Simulation summary

Q: What does PBEsol give for Co7PtPd6 (#123)?
A: The computed band gap is 0.00 eV.

Task: estimate the HSE06 result for WMo2Si6 (#21) (under uniaxial strain of -1.5% in the [010] direction).
Answer: computed band gap 0.44 eV